{"compound": "monoclinic hafnium oxide", "system": "interstitial W, charge -1, spin 1/2, about C1 symmetry, nucleus: O with 3 Hf at 2.10 to 2.17 Å and 1 W at 2.17 Å, 2.17 Å from the atom with the most spin", "method": "HSE06", "Fermi contact hyperfine coupling a_iso of ¹⁷O [MHz]": -3.16, "A_dip(¹⁷O) (A∥ = A_iso + 2A_dip) [MHz]": -2.83, "¹⁷O CQ [MHz]": -2.16, "ηQ": 0.60, "local spin population from Voronoi analysis [electrons]": 0.019, "integrated p spin density inside the atomic PAW sphere [electrons]": 0.008}